We ran harmonic transition-state theory on optB88-vdW//rev-vdW-DF2 on the reaction Ru(cymene)(chd)* + O* → Ru(cyclo[C(CH(CH2)(CH3))CHCHC(CH3)CHCH])(chd)* + OH* on Ru(10-15) precovered with 5.9 O per nm² (1.69 nm² cell, chd: 1,3-cyclohexadiene, cymene: p-cymene) (remark: the same calculation in rev-vdW-DF2 missed its lab check on clean surfaces' barriers; the layer rearranges into a higher form than its reference, and a lower one may exist; an adsorbate's ring lies on the surface, and has nearly left its metal; an adsorbed state may be short-lived; it may split as it lands; the barrier may be far too high, as the path may not begin at the reactant's lowest pose; the search may have missed a lower arrangement of the layer; may be too fast, as any rise to the separated fragments isn't counted) and found that its base-10 logarithm of the per-site forward rate constant in s⁻¹ at 200 °C and unit coverages is -4.8, its base-10 logarithm of the per-site forward rate constant in s⁻¹ at 300 °C and unit coverages is -1.8 and its base-10 logarithm of the per-site forward rate constant in s⁻¹ at 400 °C and unit coverages is 0.4. When the aqueous species Au(C₂H₂N₃)₂⁻ (linear, singlet, ligand bound by 2 ring N; ligand, in any protonation state: 1,2,4-triazole) is calculated with B3LYP-D4/C-PCM with no outer waters, the Au–N_ring bond distance is 2.022 Å.